Calculated properties

crystal  symmetry  system  theory  remark  result
Mo2Ti3Mn  R-3m  on the lattice of Ta2Ti3Mn  HSE06  -  computed band gap 0.0 eV
BaBi2Te4  R-3m  -  AFQMC  -  cohesive energy 3.076 eV/atom
Y3AgAl5  P-62m  -  HISS+SOC  -  density of states within about 0.2 eV of the Fermi level 0.303 states/eV per atom
Ca2Pd3Ga  R-3m  -  PBEsol  -  bulk modulus 99 GPa
cubic K₂ZrWO₆  Fm-3m, cubic  -  r²SCAN50  -  computed band gap 6.5 eV
orthorhombic V₃C₂N  Immm, orthorhombic  -  HISS  -  lowest optical phonon at the zone centre (negative if imaginary) -184.4 cm⁻¹
rhombohedral BaSrSeTe  R3m, rhombohedral  -  PBEsol  -  lowest optical phonon at the zone centre (negative if imaginary) 80.34 cm⁻¹
Ba2Ag2Cd2S5  C2/m  -  PET-OMAD-S+D3(BJ) (machine-learned potential)  -  volume 22 Å³/atom
HgMn3STe3  Amm2  -  PBEsol  not the ground state  net moment 1.8 μB/atom
monoclinic Pb₃HgSn₂S₆  C2/m, monoclinic  -  MS1  doubtful: it includes the strain energy of another functional's geometry  energy of formation -0.3 eV/atom
monoclinic Cu₂NiSiO₄  P2/m, monoclinic  under uniaxial strain of +1.6% in the [001] direction, other dimensions fixed  LAK  -  largest spin moment on one atom 1.650 μB
monoclinic Cs₂NaLiZn₂O₄  Cm, monoclinic  -  PBEsol  -  shear modulus (Hill average) 22.31 GPa; Young's modulus (Hill average) 57.41 GPa; Poisson's ratio (Hill average) 0.287; longitudinal speed of sound in a polycrystal 3.839 km/s; transverse speed of sound in a polycrystal 2.099 km/s